Calculated properties

compound & symmetry & system & theory & ionization potential [eV] \\
\hline
orthorhombic yttrium indium oxide(001) surface & Pnma, orthorhombic & t$_{film}$ = 5.5 Å & r2SCAN & 6.12 \\
WTe2 & P-6m2 & sheet, 3 layers & r2SCAN+rVV10 & 4.84 \\
SnTeS$_4$ & - & V$_\text{Te}^{0}$ in a sheet, supercell of 36 atoms & HSE06 & 6.49 \\
SrAuBi & P63mc & (11-20) surface, 4.8 Å film & LDA & 3.70 \\
rhombohedral boron monoselenide & R3m, rhombohedral & nanosheet, 1-layer slab & HSE06+D3 & 6.17 \\
monoclinic Cd$_3$Zn$_2$S$_3$Te$_2$(010) surface & Cm, monoclinic & t$_{film}$ = 8.3 Å & r2SCAN & 5.92 \\
InAl4PSb4 & I-4 & (100) surface, 14.4 Å film & PBEsol & 4.95 \\
SnGe & P63mc & (10-10) surface, 3.7 Å film, hydrogen-capped & HSE06 & 5.21 \\
monoclinic GeSi$_5$(010) surface & P2$_1$/m, monoclinic & H-terminated 7.7 Å slab & r2SCAN+rVV10 & 4.82 \\
Ag2CdGeSeTe3 & Cm & (010) surface, 13.3 Å film & PBEsol & 5.13 \\
CaMgF4 & - & (001) film, about 8 Å thick (on the ordered crystal's own axes) & HSEsol & 9.07 \\
tetragonal lithium hexafluorostannate(001) surface & P4$_2$/mnm, tetragonal & t$_{film}$ = 9.2 Å & HSE06 & 10.42 \\